Calculated properties

CoFe7 in Cmmm, orthorhombic, shear strain of +3.6% between the [010] and [001] directions by LDA → magnetization M 2.22 μB/atom